Calculated properties

When the Yb-Pt compound Yb5Pt2 (space group No. 15) is calculated with r2SCAN, the EFG Vzz (Pt) is 9.77 ×10²¹ V/m² and the Pt-site field-gradient asymmetry parameter is 0.32.
When the Ca-Pd-Au compound CaPdAu3 (space group No. 63) is calculated with r2SCAN, the EFG Vzz (Pd) is -6.59 ×10²¹ V/m².
When O-site F (F_O) in MgHf2O5 (magnesium hafnium oxide) (space group No. 63) (8f position, fractional coordinates 0, 0.05, 0.11, synthesis conditions most favouring the defect) is calculated with r2SCAN with HSE06 band edges, the charge-state 0 formation energy (EF at the VB maximum) is 1.46 eV.
When Au-197 Moessbauer spectrometry of Y-Ni-Au compound Y3Ni2Au (space group No. 123) is calculated with r2SCAN, the gold quadrupole splitting Δ is -0.50 mm/s, the EFG Vzz (Au) is -4.75 ×10²¹ V/m² and the Au-site field-gradient asymmetry parameter is 0.00.
We ran r2SCAN+rVV10 shifted to the HSE06 gap on GeNTe (space group No. 12) and found that its index of refraction at 589 nm is 2.45.
We ran r2SCAN+rVV10 on IrTe7Cl7 (space group No. 2) and found that its EFG Vzz (Ir) is -4.16 ×10²¹ V/m², its Ir-site field-gradient asymmetry parameter is 0.47, its Ir quadrupolar coupling magnitude is 82.2 MHz and its highest nuclear quadrupole resonance frequency of iridium is 42.6 MHz.
We ran r2SCAN with spin–orbit coupling on the Mn-Co-Ga compound MnCo5Ga4 (space group No. 123) and found that its mL(Mn) with spins along the c direction is 0.014 μB and its Mn orbital magnetic moment (spin quantization axis along a) is 0.014 μB.
When a neutral vacant Nb site (Va_Nb) in Nb3Al2C (niobium aluminum carbide) (space group No. 213) (Nb-rich conditions) is calculated with r2SCAN, the defect formation energy (no ionic relaxation) is 4.22 eV.
We ran r2SCAN+rVV10 with HSE06 band edges on C on O's site in BaSn2O2(OH)2 (space group P21/m) (site 2e at 0.79 0.25 0.71) and found that its charge-state transition level (-2/0) under the CBM is 0.23 eV.
When the Rh-Pd-Cu compound RhPd6Cu (space group No. 123) is calculated with r2SCAN with spin–orbit coupling, the mL(Rh) with spins along the c direction is 0.100 μB, the mL(Cu) with spins along the c direction is 0.002 μB, the Rh orbital magnetic moment (spin quantization axis along a) is 0.109 μB and the Cu orbital magnetic moment (spin quantization axis along a) is 0.001 μB.
When the Pt-In-Sn compound Pt2InSn (space group No. 59) is calculated with r2SCAN, the EFG Vzz (Pt) is -29.7 ×10²¹ V/m² and the Pt-site field-gradient asymmetry parameter is 0.02.
We ran HSE06 with spin–orbit coupling on free holes in monoclinic calcium dicarbide-III and found that its S (900 K, doping 1e+18 cm⁻³) is 872 μV/K, its S (900 K, doping 1e+19 cm⁻³) is 673 μV/K, its S (900 K, doping 1e+20 cm⁻³) is 475 μV/K and its S (900 K, doping 1e+21 cm⁻³) is 277 μV/K.
When Au-197 Moessbauer spectrometry of Cu-Au-Sn compound Cu6AuSn (space group No. 187) is calculated with r2SCAN, the gold quadrupole splitting Δ is -0.01 mm/s, the EFG Vzz (Au) is -0.12 ×10²¹ V/m² and the Au-site field-gradient asymmetry parameter is 0.37.
We ran r2SCAN with spin–orbit coupling on SrMnAsF (space group No. 129) and found that its mL(Mn) with spins along the c direction is 0.017 μB and its Mn orbital magnetic moment (spin quantization axis along a) is 0.014 μB.
We ran r2SCAN on the Ni-Pt-Al compound Ni3Pt3Al2 (space group No. 47) and found that its Al-site field-gradient asymmetry parameter is 0.17.
When Ag2NiMn2S6 (silver nickel manganese sulfide) (space group No. 12) is calculated with r2SCAN, the antiferromagnetic ordering temperature is 147 K, the T_MFA is 267 K, the paramagnetic Curie temperature θp is -29 K, the fastest spin-wave speed is 13 km/s and the velocity of the slowest spin waves is 3.2 km/s.
We ran r2SCAN on MnHfV2O6 (manganese hafnium vanadium oxide) (space group No. 1) and found that its TC is 167 K, its T_MFA is 236 K, its paramagnetic Curie temperature θp is -136 K, its spin wave (SW) bandwidth WSW is 101 meV, its spin stiffness D is 634 meV Å² and its exchange stiffness constant Aex is 2.3 pJ/m.
When CaCePt4 (space group F-43m) is calculated with r2SCAN, the EFG Vzz (Pt) is -24.4 ×10²¹ V/m² and the Pt-site field-gradient asymmetry parameter is 0.01.
When O-site N (N_O) in BaLa2O4 (barium lanthanum oxide) (space group No. 227) is calculated with r2SCAN with HSE06 band edges, the number of unpaired electrons (q = 0) is 1 and the number of unpaired electrons (q = -1) is 0.00.
When CdCoPu2O8 (space group Cmmm) is calculated with r2SCAN+U shifted to the HSE06 gap, the index of refraction at 589 nm is 4.10.
We ran HSE06 on electron transport in Ru2Ge3 (ruthenium germanide) (space group No. 60) and found that its S (900 K, doping 1e+19 cm⁻³) is -556 μV/K, its S (900 K, doping 1e+20 cm⁻³) is -388 μV/K and its S (900 K, doping 1e+21 cm⁻³) is -197 μV/K.
When Ta5NbC6 (tantalum niobium carbide) (space group No. 12) is calculated with r2SCAN, the lowest plasmon energy ħω_pl is 18.27 eV.
When Ni in an interstitial position (Ni_i) in Zr33.33O66.67 glass is calculated with HSE06 (remark: this method failed its lab check; a learned potential made the glass; the carrier often lies away from the defect), the standard deviation of the (+4/+3) charge transition level above the VBM across sites is 0.37 eV and the standard deviation of the (+4/+2) charge transition level above the VBM across sites is 0.11 eV.
When LaAu2ZnGe (lanthanum gold zinc germanide) (space group No. 119) is calculated with r2SCAN, the EFG Vzz (Au) is 11.6 ×10²¹ V/m² and the Au-site field-gradient asymmetry parameter is 0.17.